Calculated properties

## YFeNi4 (F-43m)
PBEsol results
formation energy: -0.16 eV per atom

## tetragonal Co₇Ir (I4/mmm)
PBEsol results
formation energy: 0.14 eV per atom

## hexagonal AlCoTa (P-62m)
rMS-RPBEl results
remark: doubtful: it includes the strain energy of another functional's geometry
formation energy: -0.34 eV per atom

## trigonal Co₅Mn₃Ni₂ (P3m1)
PET-OMat-S (machine-learned potential) results
formation energy: 0.03 eV per atom

## tetragonal Pb₈S₃Se₄Te (P4/mmm)
r²SCAN results
formation energy: -0.63 eV per atom

## orthorhombic BrClCs₆O₂ (Cmmm)
MACE-MPA-0 (machine-learned potential) results
formation energy: -1.40 eV per atom

## cubic LiMgNiPb (F-43m)
MACE-MPA-0 (machine-learned potential) results
formation energy: -0.18 eV per atom

## Ru5InAl4 (P4/mmm)
PET-OMAD-S (machine-learned potential) results
formation energy: -0.47 eV per atom

## Pb4HgTe5 (C2/m)
r²SCAN results
formation energy: -0.40 eV per atom

## tetragonal CuSb₂U (P4/nmm)
HSE06 results
formation energy: -0.61 eV per atom

## orthorhombic B₆Ta₅ (Cmmm)
r2SCAN-L results
remark: doubtful: it includes the strain energy of another functional's geometry
formation energy: -0.76 eV per atom

## tetragonal AuMgRbTe₂ (I-4m2)
HSE06 results
formation energy: -0.86 eV per atom

## orthorhombic FeNi₃Pt (Cmcm)
PET-OMat-S (machine-learned potential) results
formation energy: -0.11 eV per atom

## hexagonal Ir₃Si₂Y (P6/mmm)
LDA results
formation energy: -0.96 eV per atom

## orthorhombic CuHg₂InS₄ (Pmn2₁)
r2SCAN+SOC results
remark: doubtful: it includes the strain energy of another functional's geometry
formation energy: -0.46 eV per atom

## BaMoSbO6 (P312)
PBEsol results
formation energy: -2.07 eV per atom